Mg3In2P4 (#112) was studied in DFT-r2SCAN, where its V/N equals 24 Å³ per atom.
Zr3Ir2Au4 (#12) was studied in DFT-r2SCAN, where its V/N equals 18 Å³ per atom.
LiVIr2 (Fm-3m) was studied in r2SCAN+rVV10, where its V/N equals 13 Å³ per atom.
Within HSEsol, Ca2OSe (#47) is found to have a V/N of 20 Å³ per atom.